Calculated properties

Sc₂MgPt₄Ga in R3̄m by r²SCAN => interband ε2 (3 eV) 6.6, interband ε2 (5 eV) 10
Zr4SnSe8 in R-3m by r2SCAN+rVV10 => interband ε2 (0.5 eV) 7.2, interband ε2 (0.75 eV) 1.8, interband ε2 (1 eV) 0.54, interband ε2 (1.25 eV) 0.78, interband ε2 (1.5 eV) 1.4, interband ε2 (2 eV) 8.1
SrRhAl₄ in Pmma by r²SCAN => interband ε2 (3 eV) 16, interband ε2 (5 eV) 7.3
La₃Pt₄Zn₄ in Immm by r²SCAN => interband ε2 (0.5 eV) 68, interband ε2 (0.75 eV) 60, interband ε2 (1 eV) 43, interband ε2 (1.25 eV) 29, interband ε2 (1.5 eV) 23, interband ε2 (2 eV) 17
Ca₄AuGa in C2/c by r²SCAN => interband ε2 (0.5 eV) 70, interband ε2 (0.75 eV) 45, interband ε2 (1 eV) 31, interband ε2 (1.25 eV) 21, interband ε2 (1.5 eV) 17, interband ε2 (2 eV) 10
ScZr₂Ir₃ in P3̄m1 by r²SCAN => interband ε2 (3 eV) 12, interband ε2 (5 eV) 14
Zn₃Al₇ in C2/m by r²SCAN => interband ε2 (3 eV) 8.6, interband ε2 (5 eV) 1.4
Ti₈PtCu₃ in P4/mmm by r²SCAN => interband ε2 (3 eV) 12, interband ε2 (5 eV) 7.5
Y₂ScZn₆ in P6/mmm by r²SCAN => interband ε2 (0.5 eV) 51, interband ε2 (0.75 eV) 33, interband ε2 (1 eV) 16, interband ε2 (1.25 eV) 20, interband ε2 (1.5 eV) 17, interband ε2 (2 eV) 11
Cu₂AuZnAl in P2₁/m by r²SCAN => interband ε2 (3 eV) 7.6, interband ε2 (5 eV) 4.8
CaSc₃S₄ in Cmmm by r²SCAN => interband ε2 (0.5 eV) 36, interband ε2 (0.75 eV) 9.7, interband ε2 (1 eV) 3.8, interband ε2 (1.25 eV) 2.4, interband ε2 (1.5 eV) 1.8, interband ε2 (2 eV) 1.4
Y₂Sc₄Ge₃O₂ in I4/mmm by r²SCAN => interband ε2 (0.5 eV) 32, interband ε2 (0.75 eV) 14, interband ε2 (1 eV) 12, interband ε2 (1.25 eV) 13, interband ε2 (1.5 eV) 13, interband ε2 (2 eV) 13
RuRhIn₂ in Fm3̄m by r²SCAN => interband ε2 (3 eV) 13, interband ε2 (5 eV) 5.1
YNiPdSn in F4̄3m by r²SCAN => interband ε2 (3 eV) 6.7, interband ε2 (5 eV) 11
YPdIn₆ in P4/mmm by r²SCAN => interband ε2 (0.5 eV) 69, interband ε2 (0.75 eV) 65, interband ε2 (1 eV) 46, interband ε2 (1.25 eV) 34, interband ε2 (1.5 eV) 34, interband ε2 (2 eV) 34
CaMgZnAl in F4̄3m by r²SCAN => interband ε2 (0.5 eV) 20, interband ε2 (0.75 eV) 23, interband ε2 (1 eV) 42, interband ε2 (1.25 eV) 35, interband ε2 (1.5 eV) 35, interband ε2 (2 eV) 20
LuCu₂Si₂ in I4/mmm by r²SCAN => interband ε2 (0.5 eV) 36, interband ε2 (0.75 eV) 31, interband ε2 (1 eV) 21, interband ε2 (1.25 eV) 17, interband ε2 (1.5 eV) 20, interband ε2 (2 eV) 20
EuCu₂ in Imma by r²SCAN => interband ε2 (3 eV) 9.1, interband ε2 (5 eV) 4.6
Y₂Rh₃Zn in P6₃/mmc by r²SCAN => interband ε2 (0.5 eV) 65, interband ε2 (0.75 eV) 43, interband ε2 (1 eV) 40, interband ε2 (1.25 eV) 38, interband ε2 (1.5 eV) 32, interband ε2 (2 eV) 22
Nb3CrGa2C2 in P3m1 by r²SCAN => interband ε2 (3 eV) 18, interband ε2 (5 eV) 14
Sc3CuC4 in Immm by r²SCAN => interband ε2 (0.5 eV) 32, interband ε2 (0.75 eV) 27, interband ε2 (1 eV) 24, interband ε2 (1.25 eV) 17, interband ε2 (1.5 eV) 13, interband ε2 (2 eV) 10
Nb₄NiRh₄ in I4/mmm by r²SCAN => interband ε2 (3 eV) 29, interband ε2 (5 eV) 11
Sc₄SnSiC₂ in P6̄m2 by r²SCAN => interband ε2 (3 eV) 10, interband ε2 (5 eV) 7.3
Zr₂VAgN in P4/mmm by r²SCAN => interband ε2 (0.5 eV) 18, interband ε2 (0.75 eV) 37, interband ε2 (1 eV) 29, interband ε2 (1.25 eV) 20, interband ε2 (1.5 eV) 19, interband ε2 (2 eV) 21